Computed values

* Li2GaAlO4 (I-4): DFT (PBEsol) cell volume per atom 10 A^3/atom
* B2CSe (I-42d): PET-OMAD-S (machine-learned potential) cell volume per atom 10 A^3/atom
* Ca6Se5 (C2/m): DFT (PBEsol) cell volume per atom 27 A^3/atom
* Pb4SnSe2Te3 (R3m), -4.5% biaxial strain in the (0001) plane: DFT (PBEsol) cell volume per atom 30 A^3/atom
* BaTa2O6 (P-31m), (0001) in-plane biaxial strain of +0.8%: PET-OMat-S (machine-learned potential) cell volume per atom 16 A^3/atom
* AlBAsSb (Pmm2), (001) in-plane biaxial strain of +0.5%: r2SCAN meta-GGA cell volume per atom 21 A^3/atom
* Al2B3N5 (R3m), at 5 GPa: PET-OMat-S (machine-learned potential) cell volume per atom 8 A^3/atom
* NaAg2GaCl6 (R3): PET-OMat-S (machine-learned potential) cell volume per atom 24 A^3/atom